DFT results

- OsLaRb2O6 (110) (space group Fm-3m, no. 225), 12.1 Å film: optB88-vdW calculated band gap 0.00 eV
- AlCuAg2 (110) (space group P4mm, no. 99), 6.4 Å film: DFT (r2SCAN) calculated band gap 0.00 eV
- TaPtSi (space group Pnma): hybrid DFT (HSE06) calculated band gap 0.00 eV
- GaAg2Ca (100) (space group Pnma, no. 62), 11.6 Å film: hybrid DFT (HSE06) calculated band gap 0.00 eV